Compound & Symmetry & System & Theory & Remark & Result \\
\hline
zincblende SiSn & - & ε_biax = +1.5% in the (111) plane, all other strains zero & r2SCAN & without LO-TO splitting & top zone-centre optical mode 342 cm^-1 \\
Cs4ZnCdSb2H2 & Pm, #6 & - & HSE06 & - & V/N 38 Å³ per atom \\
Mn2Ru5RhGa4 & Cm, #8 & (010) in-plane biaxial strain of +2% & HSE06 & not the ground state & calculated bandgap 0.0 eV \\
La2S2HF & Pmma, #51 & - & AM05 & doubtful: it includes the strain energy of another functional's geometry & relative energy E_rel (reference: P-6m2 ordering) 4.981 meV per atom \\
Sc2AlBN4 & Pm, #6 & - & r2SCAN & - & mean Sc-site bond distance (CN = 4) 2.192 Å \\
Y2CoIr2Ni & C2/m, #12 & - & r2SCAN & - & electronic density of states near the Fermi level (within about 0.2 eV) 0.864 states/eV per atom \\
Mg2GaSbN4 & Pmc21 & - & HSE06 & - & crystallographic density Dx 4.770 g/cm3; mean nearest-neighbour distance 1.967 Å; cell length a 6.589 Å; cell parameter along the b axis 5.858 Å; c 5.341 Å \\
Ba3Al2O6 & I4/mmm, #139 & - & SevenNet-0 (machine-learned potential) & - & bulk modulus B0 99 GPa \\
IrCuC4 & Cmmm & - & r2SCAN & - & V/N 11 Å³ per atom \\
CaMgAsO4F & C2/c & - & r2SCAN & - & calculated bandgap 5.0 eV \\
Ti5Co4Pt & P4/mmm & - & SevenNet-l3i5 (machine-learned potential) & - & V/N 14 Å³ per atom \\
Ni3Zn3Ga2 & Pmmm, #47 & - & LDA & - & electronic density of states near the Fermi level (within about 0.2 eV) 0.437 states/eV per atom \\